DFT results

| formula | space group | system | method | remark | result |
|---|---|---|---|---|---|
| Ru2Al3 | No. 139 | Os2Al3-type crystal, [100] shear loading on (010), cell otherwise free to relax | PBEsol | past the first instability in r2SCAN | true shear stress τ at γ = 24.5% 24.6 GPa; true shear stress τ at γ = 28% 26.3 GPa; true shear stress τ at γ = 29.8% 26.8 GPa; true shear stress τ at γ = 31.5% 26.6 GPa; true shear stress τ at γ = 35% 19.0 GPa |
| ZnTe (zinc telluride) | No. 216 | fully relaxed (111)[1-10] shear deformation | r²SCAN | - | true shear stress τ at γ = 1.4% 0.28 GPa; true shear stress τ at γ = 3.5% 0.69 GPa; true shear stress τ at γ = 7% 1.35 GPa; true shear stress τ at γ = 10.5% 1.95 GPa; true shear stress τ at γ = 14% 2.48 GPa; true shear stress τ at γ = 17.5% 2.94 GPa |
| In | I4/mmm | body-centred tetragonal structure, in shear on (011) along [100], other stresses relaxed | r²SCAN | in r2SCAN the structure is unstable, or nearly so, even before it's strained; so low a stress is rough, and there may be a later peak; past the peak, where the crystal may have given way | true shear stress τ at γ = 7.9% 0.25 GPa |
| Mo2C (molybdenum hemicarbide) | No. 60 | ζ-Fe2N-type (a < c < b), shear on the (010) plane in the [001] direction, all other stress components relaxed | RPBE | past the first instability in r2SCAN | true shear stress τ at γ = 21% 19.1 GPa; true shear stress τ at γ = 22.8% 19.0 GPa |